Computed values

* BaSrH3Br in C2/m: r²SCAN mean electronic relative permittivity 3.939, long-wavelength refractive index (mean over directions) 1.985
* TiV2WN4 in P3m1: r²SCAN formation energy -1.2 eV per atom
* Ge3Si in P-4m2: PBEsol (remark: doubtful: the gap is so narrow that the bands may be inverted) hole mass (harmonic mean over directions) 0.086 m_e
* trigonal Zn6SSe2Te3 in P3m1: PBE0 calculated smallest direct gap 2.083 eV
* GaIn4As3N2 in Imm2: HSE06 energy of mixing from GaIn4N5 and GaIn4As5 in the Imm2 structure 130.0 meV/atom
* monoclinic MgCuF4 in P21/c: MVS net magnetic moment 0.2 μB per atom
* tetragonal SrPtGe3 in I4mm, P = 5 GPa: vdW-DF-cx density of states within about 0.2 eV of the Fermi level 0.314 states/eV per atom
* Ba2Au2Sn in Immm: PBEsol density of states within about 0.2 eV of the Fermi level 0.339 states/eV per atom, shear modulus (Hill average) 20.07 GPa, Young's modulus (Hill average) 52.90 GPa, Poisson's ratio (Hill average) 0.318, longitudinal speed of sound in a polycrystal 2.892 km/s, transverse speed of sound in a polycrystal 1.494 km/s
* tetragonal In2Ga2AlAs5 in I-4m2: r²SCAN hole mass (harmonic mean over directions) 0.117 m_e, shear modulus (Hill average) 38.09 GPa, Young's modulus (Hill average) 95.99 GPa, elastic constant C11 125.2 GPa, elastic constant C12 25.19 GPa
* tetragonal Zr5Li in P4/mmm: PBEsol elastic constant C33 58.19 GPa, elastic constant C44 46.65 GPa, Drude plasma energy (mean over directions) 3.912 eV, Drude plasma energy (in the basal plane) 4.356 eV, resistivity times mean free path, ρλ (mean over directions) 11.64 10⁻¹⁶ Ω m², resistivity times mean free path, ρλ (in the basal plane) 9.258 10⁻¹⁶ Ω m²
* MnP-type NiSi in Pnma, +2% biaxial strain in the (100) plane: r²SCAN lowest optical phonon at the zone centre (negative if imaginary) 148.6 cm⁻¹
* orthorhombic Ga4NAs3 in Amm2: WC density of states within about 0.2 eV of the Fermi level 0.142 states/eV per atom
* monoclinic CdZn3Se3Te in Cm: HSE06 lowest optical phonon at the zone centre (negative if imaginary) 35.64 cm⁻¹
* tetragonal Pd4Zn2GaSn in P4/mmm: HSE06 formation energy -0.7 eV per atom
* rhombohedral Sr2AgSb in R-3m: HSE06 (remark: doubtful: the gap is so narrow that the bands may be inverted) mean electron effective mass 0.15 electron masses
* Li3Te2 in P4mm: SevenNet-0 (machine-learned potential) lowest optical phonon at the zone centre (negative if imaginary) 66.54 cm⁻¹
* monoclinic Cd3Zn3Te5Se in Cm: HSE06 mean electron effective mass 0.41 electron masses
* orthorhombic Ta2TiCN2 in Ama2: HISS+SOC volume 11 Å³ per atom
* hexagonal Zr4InAl in P-6m2: HSE12 lowest optical phonon at the zone centre (negative if imaginary) 88.40 cm⁻¹
* trigonal V2S3Te in P3m1: r²SCAN+rVV10+SOC calculated band gap 0.0 eV
* rhombohedral PdNiSi4 in R-3m: PET-OMat-S (machine-learned potential) (remark: doubtful: it relaxed to a cell whose proportions differ from the given one's by over 8%; without LO-TO splitting) highest zone-center phonon frequency 336 cm⁻¹
* Ta2WO8 in Cm, +1.5% biaxial strain in the (001) plane: PBEsol energy relative to the unstrained cell 10.33 meV/atom, mean in-plane stress, positive in tension 7.944 GPa
* cubic CrTe2 in Pa-3: SevenNet-0 (machine-learned potential) formation energy -0.2 eV per atom
* orthorhombic VPt5 in Cmmm: LAK net magnetic moment 0.2 μB per atom
* rhombohedral Sc2CCl2 in R-3m: HSE06+D3(BJ) volume 17 Å³ per atom
* tetragonal Cd4AsPAt2 in I-4: r²SCAN formation energy -0.4 eV per atom
* tetragonal V2Cr3 in I4/mmm, -1% biaxial strain parallel to (110): MS0 calculated band gap 0.0 eV
* trigonal LaCdSi2 in P-3m1: r²SCAN (remark: without LO-TO splitting) highest zone-center phonon frequency 284 cm⁻¹
* orthorhombic Mo2CuRuNi2Ga2 in C222: LDA calculated band gap 0.0 eV
* rhombohedral Li2AgBiBr6 in R3, +1% biaxial strain parallel to (0001): PBEsol energy relative to the unstrained cell 0.644 meV/atom, mean in-plane stress, positive in tension 0.385 GPa
* CdPd2Cu in Fm-3m: PBEsol formation energy -0.3 eV per atom
* tetragonal Hf2ZrCN2 in I4mm: PET-OMat-S (machine-learned potential) (remark: without LO-TO splitting) highest zone-center phonon frequency 568 cm⁻¹